DFT results

[r²SCAN] orthorhombic AlMgLa (space group Imma): Drude plasma energy ħΩ_p = 3.81 eV, root mean square (RMS) electron velocity on the Fermi surface = 5.43 ×10⁵ m/s, λ × ρ_0 = 19.6 ×10⁻¹⁶ Ω m², ħω_p,min = 3.03 eV, maximum plasma frequency = 4.18 eV, ρλ along the most favorable axis = 16.6 ×10⁻¹⁶ Ω m²
[r²SCAN+rVV10] hexagonal Ca6SiBi2 (space group P-62m): Drude plasma energy ħΩ_p = 1.59 eV, root mean square (RMS) electron velocity on the Fermi surface = 2.39 ×10⁵ m/s, λ × ρ_0 = 50.4 ×10⁻¹⁶ Ω m², ħω_p,min = 1.55 eV, maximum plasma frequency = 1.66 eV, ρλ along the most favorable axis = 47.3 ×10⁻¹⁶ Ω m²
[r²SCAN] MgNi2Ge2 (space group I4/mmm): Drude plasma energy ħΩ_p = 5.47 eV, root mean square (RMS) electron velocity on the Fermi surface = 5.79 ×10⁵ m/s, λ × ρ_0 = 9.98 ×10⁻¹⁶ Ω m², ħω_p,min = 5.17 eV, maximum plasma frequency = 6.01 eV, ρλ along the most favorable axis = 9.64 ×10⁻¹⁶ Ω m²
[r²SCAN] orthorhombic PtNiMg2 (space group Cmmm): Drude plasma energy ħΩ_p = 6.30 eV, root mean square (RMS) electron velocity on the Fermi surface = 9.70 ×10⁵ m/s, λ × ρ_0 = 12.4 ×10⁻¹⁶ Ω m², ħω_p,min = 5.69 eV, maximum plasma frequency = 7.33 eV, ρλ along the most favorable axis = 8.63 ×10⁻¹⁶ Ω m²
[r²SCAN] cubic Zn2CuZr (space group F-43m): Drude plasma energy ħΩ_p = 5.39 eV, root mean square (RMS) electron velocity on the Fermi surface = 7.28 ×10⁵ m/s, λ × ρ_0 = 12.4 ×10⁻¹⁶ Ω m²
[r²SCAN] tetragonal Rh3ZrMg2 (space group P4/mmm): Drude plasma energy ħΩ_p = 4.44 eV, root mean square (RMS) electron velocity on the Fermi surface = 6.39 ×10⁵ m/s, λ × ρ_0 = 17.3 ×10⁻¹⁶ Ω m², ħω_p,min = 4.18 eV, maximum plasma frequency = 4.92 eV, ρλ along the most favorable axis = 14.9 ×10⁻¹⁶ Ω m²
[r²SCAN] monoclinic Cr4Nb2Ge3C3 (space group C2/c): Drude plasma energy ħΩ_p = 1.63 eV, root mean square (RMS) electron velocity on the Fermi surface = 1.54 ×10⁵ m/s, λ × ρ_0 = 31.5 ×10⁻¹⁶ Ω m², ħω_p,min = 1.58 eV, maximum plasma frequency = 1.71 eV, ρλ along the most favorable axis = 29.8 ×10⁻¹⁶ Ω m²
[r²SCAN] MgHf2In5 (space group Pbam): Drude plasma energy ħΩ_p = 4.67 eV, root mean square (RMS) electron velocity on the Fermi surface = 7.02 ×10⁵ m/s, λ × ρ_0 = 17.4 ×10⁻¹⁶ Ω m², ħω_p,min = 4.28 eV, maximum plasma frequency = 5.01 eV, ρλ along the most favorable axis = 16.5 ×10⁻¹⁶ Ω m²
[r²SCAN] hexagonal Nb4C3P (space group P63/mmc): Drude plasma energy ħΩ_p = 3.67 eV, root mean square (RMS) electron velocity on the Fermi surface = 5.09 ×10⁵ m/s, λ × ρ_0 = 19.3 ×10⁻¹⁶ Ω m², ħω_p,min = 3.47 eV, maximum plasma frequency = 3.77 eV, ρλ along the most favorable axis = 18.2 ×10⁻¹⁶ Ω m²
[r²SCAN] tetragonal Zn2Rh4ZrMg (space group P4/mmm): Drude plasma energy ħΩ_p = 4.71 eV, root mean square (RMS) electron velocity on the Fermi surface = 5.98 ×10⁵ m/s, λ × ρ_0 = 13.5 ×10⁻¹⁶ Ω m², ħω_p,min = 4.67 eV, maximum plasma frequency = 4.74 eV, ρλ along the most favorable axis = 13.3 ×10⁻¹⁶ Ω m²
[r²SCAN] tetragonal barium monogermanide (space group I41/amd): Drude plasma energy ħΩ_p = 2.46 eV, root mean square (RMS) electron velocity on the Fermi surface = 6.02 ×10⁵ m/s, λ × ρ_0 = 50.4 ×10⁻¹⁶ Ω m², ħω_p,min = 0.59 eV, maximum plasma frequency = 2.98 eV, ρλ along the most favorable axis = 34.4 ×10⁻¹⁶ Ω m²
[r²SCAN] cubic Co6Y12Sr (space group Im-3): Drude plasma energy ħΩ_p = 1.43 eV, root mean square (RMS) electron velocity on the Fermi surface = 1.93 ×10⁵ m/s, λ × ρ_0 = 50.0 ×10⁻¹⁶ Ω m², spin polarisation of the current = -2 %
[r²SCAN] tetragonal SnNi9Hf2 (space group P4/mmm): Drude plasma energy ħΩ_p = 1.97 eV, root mean square (RMS) electron velocity on the Fermi surface = 3.47 ×10⁵ m/s, λ × ρ_0 = 47.0 ×10⁻¹⁶ Ω m², ħω_p,min = 1.02 eV, maximum plasma frequency = 2.30 eV, ρλ along the most favorable axis = 34.6 ×10⁻¹⁶ Ω m²
[r²SCAN] orthorhombic Al5Au3Y2 (space group Ibam): Drude plasma energy ħΩ_p = 3.74 eV, root mean square (RMS) electron velocity on the Fermi surface = 5.42 ×10⁵ m/s, λ × ρ_0 = 20.6 ×10⁻¹⁶ Ω m², ħω_p,min = 3.58 eV, maximum plasma frequency = 3.86 eV, ρλ along the most favorable axis = 19.7 ×10⁻¹⁶ Ω m²
[r²SCAN] Ca2Zn2Sn (space group Cmmm): Drude plasma energy ħΩ_p = 4.95 eV, root mean square (RMS) electron velocity on the Fermi surface = 7.75 ×10⁵ m/s, λ × ρ_0 = 17.0 ×10⁻¹⁶ Ω m², ħω_p,min = 3.06 eV, maximum plasma frequency = 6.97 eV, ρλ along the most favorable axis = 9.53 ×10⁻¹⁶ Ω m²
[r²SCAN] rhombohedral CuPt2Ba (space group R3m): Drude plasma energy ħΩ_p = 4.21 eV, root mean square (RMS) electron velocity on the Fermi surface = 4.53 ×10⁵ m/s, λ × ρ_0 = 15.0 ×10⁻¹⁶ Ω m², ħω_p,min = 2.50 eV, maximum plasma frequency = 4.85 eV, ρλ along the most favorable axis = 10.9 ×10⁻¹⁶ Ω m²